At the PW6B95-D3(BJ)//ωB97X-D3(BJ) level, the gas-phase abstraction Sb(N(CH3)2)3 + H → Sb(CH3NCH2)(N(CH3)2)2 + H2 (remark: the same calculation in ωB97M-V missed its lab check on activation energies) shows an activation enthalpy ΔH‡ at 298 K for the doublet pathway from isolated reactants of -2.5 kJ/mol.
At the PW6B95-D3(BJ)//ωB97X-D3(BJ) level, the gas-phase abstraction Ta(CH3)3Cl2 + CH3 → Ta(CH3)3Cl + CH3Cl (remark: the same calculation in ωB97M-V missed its lab check on activation energies; the saddle lies below the separated products; strong spin-orbit coupling is left out) shows an activation enthalpy ΔH‡ at 298 K for the doublet pathway from isolated reactants of 68.7 kJ/mol.
At the ωB97M-V//ωB97X-D3(BJ) level, the gas-phase reaction of MoBr$_4$ with CH$_3$CH(CH$_3$)OH to form Mo(CH$_3$CH(CH$_3$)O)Br$_3$ by proton transfer and HBr elimination (remark: this method missed its lab check on activation energies; the saddle lies below the separated products) shows an enthalpy barrier at 298 K with respect to the free reactants on the triplet potential energy surface of -5.2 kJ/mol.
At the r²SCAN-D4//ωB97X-D3(BJ) level, SnH$_3$(CH$_3$) + AlH$_3$ → SnH$_4$ + AlH$_2$(CH$_3$) (gas-phase ligand exchange) (remark: not checked against measurements) shows a 298 K activation enthalpy for the singlet channel measured from the separated-reactant asymptote of 25.0 kJ/mol.
According to ωB97M-V//ωB97X-D3(BJ), the gas-phase oxidative addition Mo(EtCp)2 + HCl → MoH(EtCp)2Cl (remark: this method missed its lab check on activation energies) has an enthalpy barrier at 298 K with respect to the free reactants on the triplet potential energy surface of 6.0 kJ/mol.
At the PBE0-D3(BJ)//ωB97X-D3(BJ) (ωB97X-V for some structures) level, the homogeneous gas reaction RuCl₂(CO)₃ + CH₃ → RuCl(CO)₃ + CH₃Cl (abstraction route) (remark: the same calculation in ωB97M-V missed its lab check on activation energies) shows an activation enthalpy ΔH‡ at 298 K for the doublet pathway from isolated reactants of 14.0 kJ/mol.
According to PBE0-D3(BJ)//ωB97X-D3(BJ), the protonolysis reaction SiH$_2$I$_2$(g) + PH$_3$(g) → PH$_2$SiH$_2$I(g) + HI(g) (remark: the same calculation in ωB97M-V missed its lab check on activation energies) has a 298 K activation enthalpy for the singlet channel measured from the separated-reactant asymptote of 81.5 kJ/mol.
According to CCSD(T)//PBE0-D3(BJ), the gas-phase reaction CH2CCHCHCHCCH → CHCCHCCHCCH + H2 (remark: the same calculation in ωB97M-V missed its lab check on main-group barriers) has a one-step enthalpy of activation, 298 K of 359.0 kJ/mol.
According to PW6B95-D3(BJ)//ωB97X-D3(BJ), the gas-phase ligand exchange Ru(Me-amd)2(CO)2 + SiH2I2 → Ru(Me-amd)I(CO)2 + SiH2IN(C(CH3)(NCH3))(CH3) (Me-amd: N,N'-dimethylacetamidinate) (remark: not checked against measurements; the saddle lies below the separated products) has a 298 K activation enthalpy for the singlet channel measured from the separated-reactant asymptote of -18.8 kJ/mol.
At the r²SCAN-D4//ωB97X-D3(BJ) level, VCl$_4$ + SiH$_2$I$_2$ → VCl$_3$I + SiH$_2$ClI (gas-phase ligand exchange) (remark: not checked against measurements) shows an activation enthalpy ΔH‡ at 298 K for the doublet pathway from isolated reactants of 87.7 kJ/mol.
At the r²SCAN-D4//ωB97X-D3(BJ) level, Pt(CH$_3$)$_2$ + H$_2$S → PtH(CH$_3$)$_2$(SH) (gas phase, oxidative addition) (remark: the same calculation in ωB97M-V missed its lab check on activation energies) shows a 298 K activation enthalpy for the singlet channel measured from the separated-reactant asymptote of -61.1 kJ/mol.
At the PW6B95-D3(BJ)//ωB97X-D3(BJ) level, Br + SiCl(CH$_3$)$_3$ → HBr + SiCl(CH$_2$)(CH$_3$)$_2$ (abstraction, gas phase) (remark: the same calculation in ωB97M-V missed its lab check on activation energies; the saddle lies below the separated products; a lower saddle may exist) shows an activation enthalpy ΔH‡ at 298 K for the doublet pathway from isolated reactants of 48.9 kJ/mol.
At the PBE0-D3(BJ)//ωB97X-D3(BJ) level, the gas-phase protolysis RhCp(CO)2 + CH3C(O)OH → Rh(CH3C(O)O)(CO)2 + CpH (remark: the same calculation in ωB97M-V missed its lab check on activation energies; part of the path wasn't followed, so the barrier may be higher) shows a 298 K activation enthalpy for the singlet channel measured from the separated-reactant asymptote of 82.1 kJ/mol.
According to PBE0-D3(BJ)//ωB97X-D3(BJ), the gas-phase protolysis MoCp2Cl2 + CH3OH → Mo(CH3O)Cp2Cl + HCl (remark: the same calculation in ωB97M-V missed its lab check on activation energies) has a 298 K activation enthalpy for the singlet channel measured from the separated-reactant asymptote of 93.8 kJ/mol.
According to PW6B95-D3(BJ)//ωB97X-D3(BJ), the protonolysis reaction WO(CH$_3$O)$_2$Cl$_2$(g) + CH$_3$OH(g) → WO(CH$_3$O)$_3$Cl(g) + HCl(g) (remark: the same calculation in ωB97M-V missed its lab check on activation energies; the saddle lies below the separated products) has a 298 K activation enthalpy for the singlet channel measured from the separated-reactant asymptote of -6.1 kJ/mol.
At the r²SCAN-D4//ωB97X-D3(BJ) level, the gas-phase reaction of In(CH$_3$)$_3$ with HN(CH$_3$)$_2$ to form In(N(CH$_3$)$_2$)(CH$_3$)$_2$ by proton transfer and CH$_4$ elimination (remark: the same calculation in ωB97M-V missed its lab check on activation energies) shows a 298 K activation enthalpy for the singlet channel measured from the separated-reactant asymptote of 38.7 kJ/mol.
According to PW6B95-D3(BJ)//ωB97X-D3(BJ), the gas-phase protolysis MoH(NH2)Cp2 + NH3 → Mo(NH2)2Cp2 + H2 (remark: the same calculation in ωB97M-V missed its lab check on activation energies) has a 298 K activation enthalpy for the singlet channel measured from the separated-reactant asymptote of 190.2 kJ/mol.
According to CCSD(T)//ωB97X-D3(BJ), the reaction of CoCl$_2$ with SiHCl$_3$ to form Co(SiCl$_3$)Cl and HCl in the gas phase (remark: not checked against measurements; the saddle lies below the separated products; its basis overbinds saddles with such heavy atoms, so the barrier is probably too low) has a ΔH‡(298 K) from separated reactants on the quartet surface of 131.4 kJ/mol.
According to ωB97M-V//ωB97X-D3(BJ), the gas-phase protolysis SiHF2CH3 + HF → SiHF3 + CH4 (remark: this method missed its lab check on activation energies) has a 298 K activation enthalpy for the singlet channel measured from the separated-reactant asymptote of 127.3 kJ/mol.
According to r²SCAN-D4//ωB97X-D3(BJ), Mo(CH$_2$CHCHCH$_2$)$_2$ + NH$_3$ → MoH(CH$_2$CHCHCH$_2$)$_2$(NH$_2$) (gas phase, oxidative addition) (remark: the same calculation in ωB97M-V missed its lab check on activation energies) has an enthalpy barrier at 298 K with respect to the free reactants on the triplet potential energy surface of 54.8 kJ/mol.
At the PW6B95-D3(BJ)//ωB97X-D3(BJ) level, the gas-phase silylation Ti(N(CH3)2)2Cl2 + Si2H6 → Ti(N(CH3)2)2(SiH3)Cl + SiH3Cl (remark: not checked against measurements) shows a 298 K activation enthalpy for the singlet channel measured from the separated-reactant asymptote of 143.1 kJ/mol.
According to ωB97M-V//ωB97X-D3(BJ), the protonolysis reaction Pt(CH$_3$)$_2$(CO)$_2$(g) + HBr(g) → Pt(CH$_3$)Br(CO)$_2$(g) + CH$_4$(g) (remark: this method missed its lab check on activation energies) has a 298 K activation enthalpy for the singlet channel measured from the separated-reactant asymptote of 69.0 kJ/mol.
According to PW6B95-D3(BJ)//ωB97X-D3(BJ), the protonolysis reaction SiH$_2$ClOCH$_3$(g) + CH$_3$OH(g) → SiH$_2$(OCH$_3$)$_2$(g) + HCl(g) (remark: the same calculation in ωB97M-V missed its lab check on activation energies; part of the path wasn't followed, so the barrier may be higher) has a 298 K activation enthalpy for the singlet channel measured from the separated-reactant asymptote of 44.2 kJ/mol.
According to PBE0-D3(BJ)//ωB97X-D3(BJ), In(C$_2$H$_5$)F$_2$ + Zn(C$_2$H$_5$)$_2$ → In(C$_2$H$_5$)$_2$F + Zn(C$_2$H$_5$)F (gas-phase ligand exchange) (remark: not checked against measurements; the saddle lies below the separated products) has a 298 K activation enthalpy for the singlet channel measured from the separated-reactant asymptote of -44.9 kJ/mol.
According to r²SCAN-D4//ωB97X-D3(BJ), the gas-phase protolysis Rh(MeCp)(chd) + PH$_3$ → Rh(PH$_2$)(chd) + MeCpH (MeCpH: 1-methylcyclopentadiene, chd: 1,3-cyclohexadiene) (remark: the same calculation in ωB97M-V missed its lab check on activation energies; the saddle lies below the separated products) has a 298 K activation enthalpy for the singlet channel measured from the separated-reactant asymptote of 88.0 kJ/mol.
At the PBE0-D3(BJ)//ωB97X-D3(BJ) level, the gas-phase oxygen transfer RhCl(PF3)2 + N2O → RhOCl(PF3)2 + N2 (remark: the same calculation in ωB97M-V missed its lab check on activation energies; spin-contaminated; a lower saddle may exist; a far lower saddle may exist) shows a 298 K activation enthalpy for the singlet channel measured from the separated-reactant asymptote of 149.5 kJ/mol.
At the r²SCAN-D4//ωB97X-D3(BJ) level, the gas-phase abstraction Ta(N(CH3)2)5 + CH3 → Ta(CH3NCH2)(N(CH3)2)4 + CH4 (remark: the same calculation in ωB97M-V missed its lab check on activation energies) shows an activation enthalpy ΔH‡ at 298 K for the doublet pathway from isolated reactants of 11.8 kJ/mol.
According to PW6B95-D3(BJ)//ωB97X-D3(BJ), the gas-phase protolysis Pt(CH3)3Cp + CH3CH2OH → Pt(CH3CH2O)(CH3)2Cp + CH4 (remark: the same calculation in ωB97M-V missed its lab check on activation energies) has a 298 K activation enthalpy for the singlet channel measured from the separated-reactant asymptote of 183.3 kJ/mol.
At the PW6B95-D3(BJ)//ωB97X-D3(BJ) level, the gas-phase abstraction Al(CH3CH(CH3)O)(CH3)2 + H → Al(CH3CH(CH3)O)(CH2)(CH3) + H2 (remark: the same calculation in ωB97M-V missed its lab check on activation energies) shows an activation enthalpy ΔH‡ at 298 K for the doublet pathway from isolated reactants of 21.6 kJ/mol.
According to ωB97M-V//ωB97X-D3(BJ), the gas-phase protolysis Co(EtCp)2 + HCOOH → Co(EtCp)(HCOO) + EtCpH (EtCpH: 1-ethylcyclopentadiene) (remark: this method missed its lab check on activation energies; part of the path wasn't followed, so the barrier may be higher) has an activation enthalpy ΔH‡ at 298 K for the doublet pathway from isolated reactants of 79.3 kJ/mol.
According to r²SCAN-D4//ωB97X-D3(BJ), the gas-phase abstraction Co(acac)2 + CH3 → Co(CH3C(O)CHC(CH2)O)(acac) + CH4 (acac: acetylacetonate) (remark: the same calculation in ωB97M-V missed its lab check on activation energies) has an activation enthalpy at 298 K (from separated reactants, quintet path) of 21.0 kJ/mol.
At the PBE0-D3(BJ)//ωB97X-D3(BJ) level, the protonolysis reaction Ta(CH$_3$O)$_5$(g) + HCl(g) → Ta(CH$_3$O)$_4$Cl(g) + CH$_3$OH(g) (remark: the same calculation in ωB97M-V missed its lab check on activation energies) shows a 298 K activation enthalpy for the singlet channel measured from the separated-reactant asymptote of -35.3 kJ/mol.